Calculated properties

Formula	Symmetry	Theory	Result
LaRhGe2	#71	r2SCAN	formation energy -0.89 eV atom⁻¹
Na3Li3HgCl8	#166	HSE06	calculated band gap 3.90 eV
Ba3Sc2MoO9	#164	r2SCAN	electron effective mass in the ab plane 1.2 m0; c-axis electron effective mass 1.8 m0
Y2MnHfO6	#14	HSE06	calculated band gap 4.63 eV